Computed values

| Formula | Space group | Case | Method | Density of states within about 0.4 eV of the Fermi level [states/eV per atom] |
|---|---|---|---|---|
| Nb3VN4 | P3m1 | - | DFT (PBEsol) | 0.480 |
| Hf3Ti2W3C4 | P3m1 | neutral W-on-Hf antisite defect (site 2 of 3), 48-atom cell | DFT (PBEsol) | 0.702 |
| Ti3VC2P2 | P3m1 | Nb substituting for V, 1 in 4 | DFT (r2SCAN) | 0.425 |
| InAu2Bi | Pmmn | neutral Au-on-Bi antisite defect, 32-atom cell | hybrid DFT (HSE06) | 0.339 |